methylated amorphous SiO2 with 2.8 × 10¹⁴ Si-CH3/cm² and 1.4 × 10¹⁴ OH/cm² (SiOCH model), reaction [CO2]H* + RuO4 → [CO2]ORuO2(OH)* at a full inhibitor layer of HCOOH (bound by HCOOH + OH* → CHO2* + H2O; 1.4 per nm²), cell footprint 1.45 nm², gas pressure set to 10 Pa
functional: transition-state theory on optB88-vdW//r²SCAN+rVV10
remark: not checked against measurements; one patch of a glass that a learned potential made; the slab may have a lower form; with estimated vibrations
log10 of the site-normalised net rate (s⁻¹) at 150 °C, parallel reactions not considered: -2.2
log10 of the site-normalised net rate (s⁻¹) at 250 °C, parallel reactions not considered: -1.7
log10 of the site-normalised net rate (s⁻¹) at 350 °C, parallel reactions not considered: -1.4

cyclo[CCCH2CH2CHCHCH2CH]* + O* → cyclo[CCCH2CHCHCHCH2CH]* + OH* on Rh(211)
functional: optB88-vdW//rev-vdW-DF2
remark: not checked against measurements
ΔE_rxn (species adsorbed separately): -0.18 eV

gas-phase reaction B(CF3)Cl2 → B(CF3)Cl + Cl
functional: a collision-limit estimate on ωB97M(2)//PBE0-D3(BJ)
remark: not checked against measurements
log10(k∞,max/s⁻¹) at 200 °C: -39.3
log10(k∞,max/s⁻¹) at 300 °C: -29.4
log10(k∞,max/s⁻¹) at 400 °C: -22.5

amorphous Si3N4 with 4.3 NH2 and 4.3 NH per nm², etch step (*N)3Si(NH2) + HF(g) + HF(g) → (*N)3SiF + HF(g) + NH3(g) (HF replacing NH2, with a second HF as the proton's relay), at the Si that starts bonded to N at 1.72, N at 1.75, N at 1.77 and N at 1.77 Å, whose 1.72 Å bond breaks, 1.16 nm² cell
functional: r²SCAN+rVV10
remark: its edge-sharing tetrahedra may be unusually reactive; one patch of a glass that a learned potential made; one site of one small amorphous model; the surface is metastable, as it has a lower form
vacuum-aligned highest occupied level of the product slab, free of gaseous products: -4.72 eV
vacuum-referenced energy of the slab's lowest unoccupied state after reaction and desorption of any volatile product: -0.85 eV
change in perpendicular dipole moment per cell from the starting surface to the end of the step (positive towards the vacuum, any evolved gas removed): -0.14 e Å

Cp adsorbed on Ni(111)
functional: r²SCAN+rVV10//rev-vdW-DF2
remark: the same calculation in rev-vdW-DF2 missed its lab check
formation energy relative to CH4(g) and H2(g): 4.78 eV

monoclinic HfO2, Ir-on-Hf substitution (Ir_Hf), total spin moment of 1 μB in the -4 charge state and 0 μB in the -5 charge state, with a metastable structure in the -4 charge state
functional: HSE06 + one-dimensional multiphonon theory
remark: it has rearranged away from the named sites; one charge is never the lowest (negative U); the repulsion is overstated; such values missed their lab check badly, and real capture can be far faster
direct NMP electron capture cross section, 300 K, charge state -4: 1.7e-21 cm²
direct NMP electron capture cross section, 150 K, charge state -4: 1.7e-23 cm²
direct NMP electron capture cross section, 450 K, charge state -4: 1.4e-20 cm²
electron capture coefficient Cn at room temperature by direct multiphonon capture, initial charge state -4: 1.6e-14 cm³/s
activation energy of the electron capture cross-section near 300 K, charge state -4: 0.15 eV

aqueous conversion of [CeBr(H2O)8]²⁺ (tricapped trigonal prismatic, doublet) to [CeBr(H2O)7]²⁺ (dodecahedral, doublet), water in the balanced reaction taken as liquid
functional: LC-ωPBE-D3(BJ)/SMD//B3LYP-D4 with no outer waters
remark: not checked against measurements
standard ΔG at 25 °C: -2.1 kJ mol⁻¹

clean Cu(111) surface, (cyclopentadienyl)tris(dimethylamido)hafnium adsorbed on a full inhibitor layer of 1,2,4-triazole (bound by triazole → C2H2N3* + ½ H2; 5.4 per nm²), simulation cell cross-section 1.48 nm²
functional: rev-vdW-DF2//r²SCAN+rVV10
remark: not checked against measurements
molecular ΔE_ads (negative for binding): -1.19 eV